Simulation summary

Compound & Space group & Theory & Ratio of bulk modulus to shear modulus & Longitudinal sound velocity v$_{L}$ [km/s] & Speed of sound (transverse waves) [km/s] & Average elastic wave velocity v$_{m}$ [km/s] & Debye temperature θ$_{D}$ [K] & κ$_{ph}$,min [W m-1 K-1] & measured \\
\hline
monoclinic CaWO$_{4}$ & P2/c & DFT (r2SCAN) & 2.32 & 4.59 & 2.40 & 2.68 & 342 & 0.96 & CaWO4 (I41/a): Debye temperature = 246.5 K (from elastic constants extrapolated to 0 K, counting 2 ions (Ca, WO4) per formula unit); CaWO4 (tetragonal, I41/a): longitudinal speed of sound = 4.553 km/s (295 K, Hill average of single-crystal elastic constants), transverse speed of sound = 2.466 km/s (293 K, Hill average of single-crystal elastic constants) \\